DFT results

Ni8Sb (I4/mmm) by PBEsol -> net spin moment 0.20 μ_B/atom
MnPdS<sub>2</sub>(10-10) slab (R-3m, no. 166), 3.6 Å thick film by PBEsol -> net spin moment 0.53 μ_B/atom
PbRuTeO<sub>6</sub>(11-20) slab (P312, no. 149), 5.3 Å thick film by PBEsol -> net spin moment 0.00 μ_B/atom
Co<sub>5</sub>Ni<sub>2</sub>(001) slab (C2/m, no. 12), 10.8 Å thick film by r2SCAN+rVV10 -> net spin moment 1.55 μ_B/atom
Zr<sub>2</sub>Ti<sub>2</sub>CrN<sub>5</sub> (I4mm, no. 107) by AM05 (remark: not the ground state) -> net spin moment 0.26 μ_B/atom
MnSeF (P3m1), sheet, 3 layers by rVV10 -> net spin moment 1.33 μ_B/atom
IrCo(11-20) slab (P-6m2, no. 187), 7.9 Å thick film by PBEsol -> net spin moment 0.95 μ_B/atom
Ir<sub>2</sub>Co<sub>3</sub>Ag(11-20) slab (P3m1, no. 156), 4.0 Å thick film by PBEsol -> net spin moment 1.10 μ_B/atom
PdTe, (11-20) film, about 10 Å thick, with Fe for the outermost Pd by PBEsol -> net spin moment 0.35 μ_B/atom
KLiRhF<sub>6</sub> (P312, no. 149) by PBEsol -> net spin moment 0.11 μ_B/atom
CaEuGeAs<sub>2</sub> (Cm, no. 8) by HSE06 -> net spin moment 1.40 μ_B/atom
VFeMnGeN (Fmmm) by HSE06 (remark: doubtful: the run may have ended in a false, metastable or unconverged electronic or spin state) -> net spin moment 0.12 μ_B/atom
CaCoF4 (I41/a), (101) surface, 9.4 Å film by HSE06 -> net spin moment 0.50 μ_B/atom
Fe<sub>3</sub>Pt<sub>2</sub>Pd, (101)-oriented film, film thickness ca. 10 Å, Miller indices {301} in the underlying tetragonal lattice, Co substitution at the outermost Pt positions by r²SCAN -> net spin moment 1.90 μ_B/atom
V<sub>3</sub>Se<sub>2</sub>S<sub>2</sub> (Cm, no. 8) by PBEsol+SOC -> net spin moment 0.28 μ_B/atom
Fe<sub>2</sub>CrMn (Immm, no. 71) by GAM (remark: doubtful) -> net spin moment 1.35 μ_B/atom
silver iron oxide(001) slab (C2/c, no. 15), 9.9 Å thick film by HISS (remark: doubtful: the run may have ended in a false, metastable or unconverged electronic or spin state) -> net spin moment 0.50 μ_B/atom
Mn<sub>4</sub>OsSi (P2/m, no. 10) by HSEsol -> net spin moment 2.46 μ_B/atom
WCoPt<sub>2</sub>(100) slab (I4/mmm, no. 139), 5.7 Å thick film by HSE03 -> net spin moment 0.48 μ_B/atom
MnPdPt<sub>4</sub> (C2/m, no. 12) by BLYP (remark: not the ground state) -> net spin moment 0.71 μ_B/atom
Co2AgAl (P-6m2) by r²SCAN -> net spin moment 0.74 μ_B/atom
EuRh<sub>2</sub>Ge<sub>2</sub>(100) slab (I4/mmm, no. 139), 6.2 Å thick film by r²SCAN -> net spin moment 1.36 μ_B/atom
AcCuTeO<sub>6</sub>(11-20) slab (P312, no. 149), 7.8 Å thick film by PBEsol -> net spin moment 0.00 μ_B/atom
Fe2P2O7 (P21/c), (010) surface, 14.7 Å film by r²SCAN -> net spin moment 0.73 μ_B/atom
MnNi<sub>2</sub>Zn(100) slab (I4/mmm, no. 139), 7.5 Å thick film by HSE06 -> net spin moment 1.29 μ_B/atom
Hf<sub>3</sub>V (Fm-3m, no. 225) by PBEsol -> net spin moment 0.38 μ_B/atom
TiMn2O6 (P-31m) by PBEsol (remark: not the ground state) -> net spin moment 0.67 μ_B/atom
Ir<sub>2</sub>CoPt(11-20) slab (R3m, no. 160), 5.4 Å thick film by PBEsol -> net spin moment 0.52 μ_B/atom
CoPt<sub>2</sub>Ni, (100)-oriented film, film thickness ca. 9 Å, Miller indices {110} in the underlying tetragonal lattice, Sn substitution at the outermost Pt positions by r²SCAN -> net spin moment 0.72 μ_B/atom
MnCoO4 (C2/m), sheet, 1 layer by r2SCAN+D3(BJ) -> net spin moment 0.67 μ_B/atom
IrRhCoCu(11-20) slab (P3m1, no. 156), 6.6 Å thick film by optB88-vdW -> net spin moment 0.68 μ_B/atom
scheelite thulium orthovanadate(001) slab, 5.5 Å thick film by BLYP+U -> net spin moment 0.33 μ_B/atom